Calculated properties

Calculations on Nb3Se2 (space group #139) with optB86b-vdW yield a net magnetization of 0.00 Bohr magnetons per atom.
With DFT-r2SCAN, we obtain for Mn3InC (space group #221) (remark: the magnetic order is undecided) a net magnetization of 0.00 Bohr magnetons per atom.